- ThMgGe2 (I4/mmm): DFT-r2SCAN density of electronic states at ε_F 0.088 per eV per atom
- CaPb2O2Cl2 (C2/m): r2SCAN + spin-orbit coupling SOC-induced valence-band spin splitting 0.00 meV, valence-band spin-splitting coefficient α 0.00 eV Å, spin-orbit-induced spin splitting in the conduction band 0.00 meV, spin-splitting coefficient α_CB 0.00 eV Å
- SnGeF₆ (C2/c, No. 15): DFT-r2SCAN mean Bader effective charge Q_B of Sn 1.71 e, mean Bader effective charge Q_B of Ge 2.80 e, mean Bader effective charge Q_B of F -0.75 e
- NaIn₂AlCl₆ (P-3m1, No. 164): r2SCAN+rVV10 In 5s orbital occupancy per atom 1.9, DOS-weighted average of E − E_VBM over occupied In 5s states -1.63 eV, In 5p orbital occupancy per atom 0.7, Al 3p orbital occupancy per atom 1.6, Cl 3p orbital occupancy per atom 5.5, DOS-weighted average of E − E_VBM over occupied Cl 3p states -2.47 eV
- Ta₄Mo₃Cr (P4/mmm, No. 123): DFT-r2SCAN V_zz at the Cr nucleus -1.21 ×10²¹ V/m², electric field gradient asymmetry η at the chromium nucleus 0.00, Cr quadrupolar coupling constant C_Q (absolute value) 4.37 MHz, highest zero-field quadrupole resonance frequency of the Cr nuclei 2.19 MHz
- MgCoF4 (I41md): GW (G0W0 from r2SCAN) calculated E_g 6.5 eV
- FePd6In (P4/mmm): DFT-r2SCAN distance between the nearest iron and palladium atoms 2.71 Å, Pd–Pd nearest-neighbor distance 2.71 Å, distance between the nearest palladium and indium atoms 2.79 Å
- N₂TeSe₂ (C2/m, No. 12): r2SCAN+rVV10 shifted to the HSE06 gap n(589 nm, E ⊥ ab) 3.45, refractive index n_b at 589 nm 5.16, index of refraction for a-polarized light (589 nm) 5.16
- RhSn₄ (I4₁/acd, No. 142): DFT-r2SCAN density of electronic states at ε_F 0.35 per eV per atom
- Hf₂IrZn (P2₁/m, No. 11): DFT-r2SCAN ε_2 at 0.5 eV excluding the intraband (Drude) term 42, ε_2 at 0.75 eV excluding the intraband (Drude) term 39, ε_2 at 1 eV excluding the intraband (Drude) term 32, ε_2 at 1.25 eV excluding the intraband (Drude) term 31, ε_2 at 1.5 eV excluding the intraband (Drude) term 25, ε_2 at 2 eV excluding the intraband (Drude) term 20
- Ba4MnTaO8 (Cmmm): r2SCAN+U ∂E_g/∂p -9.3 meV/GPa, calculated V(dE_g/dV) 1.01 eV, calculated a_V (lowest direct gap) 1.03 eV, log-log slope of magnetic moment versus volume 0.14, bulk modulus 108 GPa
- Y6PdSb2 (P-62m): r2SCAN+rVV10 elastic shear modulus 37.9 GPa, Young modulus 95.6 GPa, negative ratio of transverse to axial strain 0.26, mass density 5.95 g cm⁻³, bulk modulus 66.8 GPa, universal anisotropy factor A_U 0.19
- LaCr₄Am₃O₁₂ (Pm, No. 6): r2SCAN+U ΔH_f -3.0 eV atom⁻¹
- BaYTe₂F (P4/mmm, No. 123): r2SCAN+rVV10 effective mass of conduction electrons within the a–b plane 0.21 mₑ, electron mass parallel to the c-axis 1.7 mₑ
- Na3Cd2NpS6 (C2/m): DFT-r2SCAN net spin moment 0.0 μ_B/atom
- Ra₂YBiO₆ (Fm-3m, No. 225): DFT-r2SCAN distance between the nearest bismuth and oxygen atoms 2.11 Å, distance between the nearest yttrium and oxygen atoms 2.24 Å, distance between the nearest radium and oxygen atoms 3.07 Å